DFT results

When a free-standing (001) film of 6 cation layers cut from polar orthorhombic (Pca21) Hf0.5Zr0.5O2 (polar axis c, Hf and Zr in alternate planes, at +1.5% biaxial strain, bare, faces named by its polarization as cut) is calculated with r2SCAN+rVV10 (remark: not checked against measurements; the film left that phase as it relaxed, and what it became depends on the search), the excess stress per surface in the direction of the 5.11 Å cell edge (positive values tensile) is -7.50 N/m, the excess in-plane normal force per unit width per face perpendicular to the 5.11 Å cell edge (positive in tension) is -4.78 N/m and the magnitude of the excess shear stress per face along the 5.11 Å cell edge is 0.06 N/m.